Ge(001)-(2×1):H surface, apart from the reacting sites, reaction NH3(g) → NH2* + H* (dissociative adsorption) at the two atoms of one dimer (bare Ge and bare Ge), 2.56 nm² cell by r2SCAN+rVV10 → R(N-Ge) in the transition-state geometry, new bond 1.96 Å, R(H-Ge) in the transition-state geometry, new bond 1.76 Å, d(N–H) at the TS (bond cleaved) 1.53 Å, lower bound on the imaginary frequency of the transition state 1220 cm⁻¹